| Compound | Symmetry | Case | Method | Remark | Result |
|---|---|---|---|---|---|
| Sr4Cd3AgIn4 | Pm | - | SevenNet-0 (machine-learned potential) | - | shear modulus (Hill average) 11.04 GPa; Young's modulus (Hill average) 29.82 GPa; highest zone-centre vibration of the computed cell 110.8 cm⁻¹; energy of mixing from SrAgIn and SrCdIn in the Imm2 structure -3.528 meV/atom; Poisson's ratio (Hill average) 0.350; longitudinal speed of sound in a polycrystal 2.854 km/s |
| Lu3AlN | Pm-3m | - | PBEsol | - | volume 19.3 Å³/atom |
| BaAuSn2Ge | No. 107 | - | LDA | - | density of states within about 0.4 eV of the Fermi level 0.268 states/eV per atom; highest zone-centre vibration of the computed cell 205.2 cm⁻¹ |
| AgInGeSe4 | I-4 | +0.5% uniaxial strain along [001] | r2SCAN-L | - | calculated smallest direct gap 1.165 eV |
| MgInCl3 | No. 221 | - | r2SCAN | - | mean electronic relative permittivity 3.803; long-wavelength refractive index (mean over directions) 1.950; birefringence (extraordinary less ordinary index) 0.000 |
| SrPdZn4 | P-6m2 | - | PBEsol | - | elastic constant C33 142.1 GPa; elastic constant C44 34.56 GPa; Poisson's ratio (Hill average) 0.332; longitudinal speed of sound in a polycrystal 4.042 km/s; transverse speed of sound in a polycrystal 2.025 km/s; elastic Debye temperature 258.7 K |
| AlB3As4 | No. 160 | - | PBEsol | - | bulk modulus 109 GPa |
| Pt3Zn | P4/mmm | - | HSE06 | - | density of states within about 0.2 eV of the Fermi level 0.534 states/eV per atom; mean Fermi velocity 6.864 10⁵ m/s |
| NbPt2S2Se4 | No. 156 | - | GFN1-xTB (tight binding) | - | volume 17.4 Å³/atom |
| Ti3Co2Ag3 | No. 189 | - | r2SCAN+rVV10 | - | density of states within about 0.2 eV of the Fermi level 0.531 states/eV per atom |
| Rb2AuF | Cmcm | - | PET-MAD-S 1.6 (machine-learned potential) | - | volume 29.9 Å³/atom |
| ordered Ba0.5Sr0.5ZrO3 | No. 44 | - | MACE-MPA-0 (machine-learned potential) | without LO-TO splitting | top optical phonon 741 cm-1 |
| AlTeAt | No. 2 | - | HSE06+D3(BJ) | - | volume 34.5 Å³/atom |
| Ti2Al | No. 194 | - | HSE06 | - | density of states within about 0.2 eV of the Fermi level 0.606 states/eV per atom |
| Nb2Mo3 | No. 166 | - | PBEsol | - | volume 16.1 Å³/atom |
| Pt5SiP | P4/mmm | - | BLYP | - | energy of formation -0.19 eV/atom |
| Sr2CaBN3 | No. 123 | - | r2SCAN | - | volume 16.6 Å³/atom |
| Cd2PbHgSTe3 | Pm | - | LDA | doubtful: it includes the strain energy of another functional's geometry | energy of mixing from Cd3HgSTe3 and Pb3HgSTe3 in the Pm structure 26.36 meV/atom |
| hcp Ag | - | shear strain of +1.5% between the [11-20] and [0001] directions | LDA | without LO-TO splitting | top optical phonon 182 cm-1 |
| AgRhSe2 | No. 160 | - | PBEsol | - | bulk modulus 93 GPa |
| ScAg5 | No. 189 | - | r2SCAN | - | resistivity from phonons at 300 K (in the basal plane) 19.99 μΩ cm; resistivity from phonons at 300 K (along c) 11.81 μΩ cm; electron-phonon coupling constant λ 0.359; electrons' mean free path at 300 K 9.283 nm |
| ordered ZrTiGe0.5Si0.5 | No. 99 | +1% isotropic strain within the (001) plane | PET-OMat-S (machine-learned potential) | - | energy relative to the unstrained cell 2.590 meV/atom; mean in-plane stress, positive in tension 2.327 GPa |
| BaSrPdAg | No. 38 | +1% isotropic strain within the (001) plane | HSE06 | - | lowest optical phonon at the zone centre (negative if imaginary) 57.78 cm⁻¹ |
| ScGe2InSe5 | P3m1 | - | rVV10 | - | elastic constant C33 41.35 GPa; elastic constant C44 10.02 GPa; Poisson's ratio (Hill average) 0.311 |